1. W–O bond breaking mediated by two HF in the WO3 model compound WO2(OH)-OWO2OH in water, with 3 extra waters treated explicitly, 1 mol L⁻¹ preassembled etchant, metal first coordinates the incoming group: LC-ωPBE-D3(BJ)/SMD//B3LYP-D4 (remark: this method missed its lab check; includes the metal's uptake of water; the metal may hold too few waters; forms with a further bridge, which can be much lower, were left out) Gibbs energy ΔG of the post-reactive complex relative to the reactants at infinite separation (25 °C) -49.5 kJ/mol